r2SCAN gives W on Hf's site in HfZrO4 (Pc) (net spin 2 μB at charge -2 and 1 μB at charge -3) (remark: one charge is never the lowest (negative U); from an extrapolated curve; such barriers missed their lab check, and real ones can be far lower) a Marcus-theory energy barrier to electron capture, initial charge -2 of 0.14 eV.
rev-vdW-DF2 predicts that SiHN(C(CH3)(NCH3))(CH3)* on Ni(111) has a net atoms-in-molecules (AIM) charge of the adsorbate of 0.35 e, a change in work function due to adsorption of one adsorbate per 0.85 nm² of -1.82 eV and a highest harmonic wavenumber of the adsorbate of 3078 cm^-1.
ωB97M-V/SMD//B3LYP-D4 gives HF-mediated Si–O bond scission in the SiO2 model cluster SiF3-OSi(OH)3 in water (3 further explicit waters, etchant at 1 mol/L, associative path) (remark: this method missed its lab check) a ΔG_TS4 relative to the sum of the isolated reactants (Si-O scission, T = 25 °C) of 15.9 kJ mol⁻¹ and a ΔG_PC relative to isolated reactants (T = 25 °C) of 6.9 kJ mol⁻¹.
r2SCAN gives an O atom (bonded to 2 In, 1 Ga and 1 Zn; 3.92 Å from the defect) at interstitial H (charge +1; as a hydroxyl; nearest metals In at 2.6 Å, In at 2.6 Å, In at 3.0 Å, Ga at 3.2 Å and In at 3.8 Å) in amorphous In-Ga-Zn oxide (In:Ga:Zn = 3:1:1) (remark: such values missed their lab check; a learned potential made the glass) a C_Q(¹⁷O) of 1.85 MHz and an electric field gradient asymmetry parameter of 0.73.
optB88-vdW//PBE0-D3(BJ) predicts that the gas-phase reaction Al(N(CH3)2)2(MeCp) → Al(N(CH3)2)(MeCp) + N(CH3)2 (remark: not checked against measurements) has a heat of reaction, ΔH, at 298 K of 330.5 kJ mol⁻¹.
ωB97M-V/SMD//B3LYP-D4 with no outer waters gives the reaction [NbO(OH)3(H2O)2] + C6H6O2 ⇌ [NbO(C6H5O2)(OH)2(H2O)] + 2 H2O in aqueous solution (ligand, in any protonation state: catecholate) (remark: not checked against measurements, and ωB97M-V/SMD's mean absolute error on binding constants is 8.1 log units) a log_10 K (25 °C) of 2.6 and a standard Gibbs energy of reaction (Δ_rG°) at 25 °C of -14.7 kJ mol⁻¹.
r2SCAN gives an O atom (bonded to 4 In; 3.42 Å from the defect) at an O vacancy holding one H (charge -1; as H on metal; the missing O was bonded to 3 In; nearest metals In at 1.9 Å, In at 2.0 Å, In at 2.4 Å, In at 2.7 Å and Zn at 4.0 Å) in amorphous In-Zn oxide (In:Zn = 5:1) (remark: not checked against measurements; a learned potential made the glass; the structure isn't a minimum in HSE06; it may ionize in a larger cell; metals trap two of the electrons, and in HSE06 such forms are almost never as stable as charge +1; without the cell's charged background, about 0.2 eV higher per unit of positive charge; with the core hole its sign may differ) an O 1s BE shift (initial state only) vs. mean O BE of the defect-free film of 0.30 eV and an initial-state chemical shift of the O 1s XPS binding energy from the same atom's defect-free value of -0.15 eV.
transition-state theory with Eckart tunneling on PBE0-D3(BJ)//ωB97X-D3(BJ) predicts that the gas-phase silylation Ti(N(CH3)2)3Cp + SiH4 → Ti(N(CH3)2)2(SiH3)Cp + HN(CH3)2 (remark: not checked against measurements) has a common logarithm of the high-pressure limiting rate coefficient in cm³ molecule⁻¹ s⁻¹ at 100 °C of -29.0, a common logarithm of the high-pressure limiting rate coefficient in cm³ molecule⁻¹ s⁻¹ at 200 °C of -25.7, a common logarithm of the high-pressure limiting rate coefficient in cm³ molecule⁻¹ s⁻¹ at 300 °C of -23.5 and a common logarithm of the high-pressure limiting rate coefficient in cm³ molecule⁻¹ s⁻¹ at 400 °C of -22.0.